{"compound": "Ti2Cu3Al", "space_group": "Cmmm", "method": "hybrid DFT (HSE06)", "computed bandgap energy [eV]": 0.00}